amorphous Al2O3 surface with an OH density of 7.2 nm⁻², full inhibitor layer of ethanol (bound by EtOH + OH* → C2H5O* + H2O), 1.11 nm² cell, 5.4 molecules per nm² | rev-vdW-DF2//r2SCAN+rVV10 (remark: r2SCAN+rVV10 missed its lab check on layers' densities and losses; one patch of a glass that a learned potential made; the slab has a lower form) | mean reaction energy per molecule -0.05 eV | reaction energy of putting back the most weakly held molecule 0.10 eV
clean platinum (111) surface, full inhibitor layer of aniline (bound by aniline → aniline*), 1.67 nm² cell, 1.8 molecules per nm² | r2SCAN+rVV10 (remark: this method missed its lab check on layers' densities and losses) | mean reaction energy per molecule -2.40 eV | reaction energy of putting back the most weakly held molecule -1.92 eV